Ba₃Hf₂O₉Zr in P4/mmm, tetragonal, +3% strain along [001], no Poisson relaxation by revPBE → computed energy gap 3.34 eV
MoS₄W in R3m, rhombohedral, uniaxial [1-100] strain of +3% by PBE+D3(BJ) → average electron effective mass 0.65 m₀